First-principles data

Task: estimate the B2GP-PLYP-D3(BJ)//ωB97X-D3(BJ) result for ion-pair production in the gas phase (e + CF3CF2CH3 → CH3⁺ + C2F5⁻ + e) (parent molecule: 1,1,1,2,2-pentafluoropropane) (remark: not checked against measurements).
Answer: thermodynamic threshold (T = 0 K) 12.11 eV

Task: estimate the ωB97M-V//ωB97X-D3(BJ) result for the gas-phase dissociative electron attachment e⁻ + InCp → In⁻ + Cp (remark: not checked against measurements; an atom's spin-orbit lowering may be too small).
Answer: thermodynamic threshold (T = 0 K) 2.92 eV

Q: What does CCSD(T)//ωB97X-D3(BJ) give for the gas-phase DI channel e⁻ + WH2Cl2 → 2e⁻ + WH2Cl⁺ + Cl (remark: not checked against measurements)?
A: The thermodynamic threshold (T = 0 K) is 12.83 eV.

Q: What does PBE0-D3(BJ)//ωB97X-D3(BJ) give for the gas-phase dissociative electron attachment e⁻ + Zn(NEt2)2 → Zn(NEt2)⁻ + NEt2 (remark: not checked against measurements)?
A: The thermodynamic threshold (T = 0 K) is 1.73 eV.

Q: What does B2GP-PLYP-D3(BJ)//ωB97X-D3(BJ) give for the gas-phase DI channel e⁻ + RuH2(PF3)3 → 2e⁻ + RuH(PF3)3⁺ + H (remark: not checked against measurements)?
A: The thermodynamic threshold (T = 0 K) is 10.34 eV.

Task: estimate the PBE0-D3(BJ)//ωB97X-D3(BJ) result for the gas-phase ion-pair formation e⁻ + iPr → C3H6⁺ + H⁻ + e⁻ (parent molecule: isopropyl radical) (remark: not checked against measurements).
Answer: thermodynamic threshold (T = 0 K) 10.45 eV

Q: What does r2SCAN-D4//ωB97X-D3(BJ) give for the gas-phase dissociative ionization e⁻ + SiH3(NEtMe) → SiH3 + NEtMe⁺ (rearranged) + 2 e⁻ (remark: not checked against measurements)?
A: The thermodynamic threshold (T = 0 K) is 8.77 eV.

Task: estimate the B2GP-PLYP-D3(BJ)//ωB97X-D3(BJ) result for the gas-phase dissociative ionization e⁻ + BCl3(py) → BCl3⁺ + pyridine + 2 e⁻ (py: pyridine) (remark: not checked against measurements).
Answer: thermodynamic threshold (T = 0 K) 12.55 eV

Q: What does r2SCAN-D4//ωB97X-D3(BJ) give for the gas-phase dissociative electron attachment e⁻ + TiCpH2 → TiH2 + Cp⁻ (remark: not checked against measurements)?
A: The thermodynamic threshold (T = 0 K) is 2.33 eV.

Q: What does r2SCAN-D4//ωB97X-D3(BJ) give for the gas-phase dissociative ionization e⁻ + Ni(CO)(PF3) → Ni(CO) + PF3⁺ + 2 e⁻ (remark: not checked against measurements)?
A: The thermodynamic threshold (T = 0 K) is 12.93 eV.

Q: What does B2GP-PLYP-D3(BJ)//ωB97X-D3(BJ) give for the gas-phase reaction e + Ta(NH2)5 → NH2⁺ + Ta(NH2)4 + 2e (remark: not checked against measurements)?
A: The thermodynamic threshold (T = 0 K) is 14.73 eV.

Task: estimate the CCSD(T)//ωB97X-D3(BJ) result for the gas-phase dissociative electron attachment e⁻ + ZnEtI → ZnEt + I⁻ (remark: not checked against measurements).
Answer: thermodynamic threshold (T = 0 K) 0.52 eV

Q: What does PBE0-D3(BJ)//ωB97X-D3(BJ) give for the gas-phase dissociative ionization e⁻ + GeMe2I → GeMe2 + I⁺ + 2 e⁻ (remark: not checked against measurements; a structure keeps a stray imaginary mode)?
A: The thermodynamic threshold (T = 0 K) is 12.45 eV.

Q: What does B2GP-PLYP-D3(BJ)//ωB97X-D3(BJ) give for the gas-phase dissociative electron attachment e⁻ + Ti(CF3)(OMe)3 → Ti(CF3)(OMe)2⁻ (rearranged) + OCH3 (remark: not checked against measurements)?
A: The thermodynamic threshold (T = 0 K) is 2.00 eV.

Q: What does B2GP-PLYP-D3(BJ)//ωB97X-D3(BJ) give for the gas-phase ion-pair formation e⁻ + PCl2(NHMe) → PCl2⁻ + NHMe⁺ (rearranged) + e⁻ (remark: not checked against measurements)?
A: The thermodynamic threshold (T = 0 K) is 7.70 eV.

Task: estimate the ωB97M-V//ωB97X-D3(BJ) result for dissociative ionization of gaseous Mo(CO)2(PH3) to Mo(CO)(PH3)⁺ + CO + 2e⁻ by electron impact (remark: not checked against measurements; unsure, as CCSD(T) disagrees).
Answer: thermodynamic threshold (T = 0 K) 7.94 eV

Task: estimate the B2GP-PLYP-D3(BJ)//ωB97X-D3(BJ) result for the gas-phase ion-pair formation e⁻ + CrOF4 → CrOF3⁺ + F⁻ + e⁻ (remark: not checked against measurements).
Answer: thermodynamic threshold (T = 0 K) 9.36 eV

Q: What does PBE0-D3(BJ)//ωB97X-D3(BJ) give for gas-phase negative ion formation via e⁻ + CuCl(PF3) → Cu(PF3) + Cl⁻ (remark: not checked against measurements)?
A: The thermodynamic threshold (T = 0 K) is 1.38 eV.

Task: estimate the B2GP-PLYP-D3(BJ)//ωB97X-D3(BJ) result for dissociative ionization of gaseous B(SiH3)3 to B(SiH3)2⁺ + SiH3 + 2e⁻ by electron impact (remark: not checked against measurements).
Answer: thermodynamic threshold (T = 0 K) 10.66 eV

Q: What does CCSD(T)//ωB97X-D3(BJ) give for the gas-phase ion-pair formation e⁻ + GeEtCl2 → GeEtCl⁺ + Cl⁻ + e⁻ (remark: not checked against measurements)?
A: The thermodynamic threshold (T = 0 K) is 7.67 eV.

Q: What does B2GP-PLYP-D3(BJ)//ωB97X-D3(BJ) give for gas-phase negative ion formation via e⁻ + CF3OCHF2 → CF3OCHF + F⁻ (parent molecule: difluoromethyl trifluoromethyl ether) (remark: not checked against measurements)?
A: The thermodynamic threshold (T = 0 K) is 1.81 eV.

Task: estimate the B2GP-PLYP-D3(BJ)//ωB97X-D3(BJ) result for the reaction SbH2(NH2)(g) + e⁻ → SbH2⁺(g) + NH2⁻(g) + e⁻ (remark: not checked against measurements).
Answer: thermodynamic threshold (T = 0 K) 10.48 eV

Q: What does B2GP-PLYP-D3(BJ)//ωB97X-D3(BJ) give for the gas-phase dissociative ionization e⁻ + HfH(vinyl)3 → HfH(vinyl)2 + C2H3⁺ + 2 e⁻ (remark: not checked against measurements)?
A: The thermodynamic threshold (T = 0 K) is 12.41 eV.

Task: estimate the r2SCAN-D4//ωB97X-D3(BJ) result for the gas-phase ion-pair formation e⁻ + 4-MeC6H4NH2 → C7H8N⁺ (SMILES Cc1ccc([NH])cc1) + H⁻ + e⁻ (parent molecule: 4-methylaniline) (remark: not checked against measurements).
Answer: thermodynamic threshold (T = 0 K) 10.66 eV

Task: estimate the CCSD(T)//ωB97X-D3(BJ) result for the gas-phase ion-pair formation e⁻ + WSF2 → WF2⁺ + S⁻ + e⁻ (remark: not checked against measurements).
Answer: thermodynamic threshold (T = 0 K) 11.87 eV

Task: estimate the B2GP-PLYP-D3(BJ)//ωB97X-D3(BJ) result for the gas-phase ion-pair formation e⁻ + SnBr2I → SnBr2⁺ + I⁻ + e⁻ (remark: not checked against measurements).
Answer: thermodynamic threshold (T = 0 K) 7.44 eV

Task: estimate the PBE0-D3(BJ)//ωB97X-D3(BJ) result for the gas-phase dissociative ionization e⁻ + Al(MeCp)Me2 → AlMe2⁺ + MeCp + 2 e⁻ (remark: not checked against measurements).
Answer: thermodynamic threshold (T = 0 K) 9.45 eV

Task: estimate the PBE0-D3(BJ)//ωB97X-D3(BJ) result for the gas-phase dissociative ionization e⁻ + GeMe3(CH2tBu) → GeMe2(CH2tBu)⁺ + CH3 + 2 e⁻ (remark: not checked against measurements).
Answer: thermodynamic threshold (T = 0 K) 9.28 eV

Task: estimate the ωB97M-V//ωB97X-D3(BJ) result for the reaction C2F3Br(g) + e⁻ → CFBr⁺(g) + CF2⁻(g) + e⁻ (parent molecule: bromotrifluoroethylene) (remark: not checked against measurements).
Answer: thermodynamic threshold (T = 0 K) 13.20 eV

Q: What does CCSD(T)//ωB97X-D3(BJ) give for the H-loss channel giving (CF3)2CCH⁻ in DEA to gaseous (CF3)2C=CH2 (parent molecule: hexafluoroisobutene) (remark: not checked against measurements)?
A: The thermodynamic threshold (T = 0 K) is 2.51 eV.

Task: estimate the ωB97M-V//ωB97X-D3(BJ) result for the gas-phase ion-pair formation e⁻ + Ir(MeCp)(chd) → Ir(chd)⁺ + MeCp⁻ + e⁻ (chd: 1,3-cyclohexadiene) (remark: not checked against measurements).
Answer: thermodynamic threshold (T = 0 K) 9.94 eV

Q: What does CCSD(T)//ωB97X-D3(BJ) give for the gas-phase DI channel e⁻ + TiCl3Br → 2e⁻ + TiCl3⁺ + Br (remark: not checked against measurements; some of this molecule's thresholds have a large triples correction)?
A: The thermodynamic threshold (T = 0 K) is 12.15 eV.